Simulation summary

Within rVV10, a (11$\bar{2}$0)-cut slab of C2 Y3 (slab thickness of about 7 Å) is found to have a work function Φ of 2.9 eV.
Within HSE06 hybrid DFT, the (110) surface of Sc3Pd2 (space group P4/mmm) (9.2 Å film) is found to have a work function Φ of 3.4 eV.
A (001) slab of As1 Cr1 Pd1 (space group Pnma, orthorhombic) (11.3 Å thin film) was studied in r2SCAN meta-GGA, where its work function Φ equals 4.5 eV.
Within r²SCAN+rVV10, a (110) slab of Cr1 Rh1 Ti2 (space group P4/mmm, tetragonal) (4.2 Å thin film) is found to have a work function Φ of 4.2 eV.
A (10$\bar{1}$0) slab of Al1 Nb2 V3 (space group P6$_3$/mmc, hexagonal) (4.2 Å thin film) was studied in r²SCAN+rVV10, where its work function Φ equals 3.7 eV.
Within r²SCAN+SOC, a (100) slab of Ga2 Mg1 Pt1 Sr1 (space group Imm2, orthorhombic) (8.7 Å thin film) is found to have a work function Φ of 3.6 eV.
Within r2SCAN meta-GGA, a (100) slab of Co3 Mo1 Ni4 (space group I4/mmm, tetragonal) (6.9 Å thin film) is found to have a work function Φ of 4.6 eV.
Within r²SCAN+SOC, a (11$\bar{2}$0) slab of Cu1 Ge1 P1 Se1 (space group R3m, rhombohedral) (13.4 Å thin film) is found to have a work function Φ of 4.8 eV.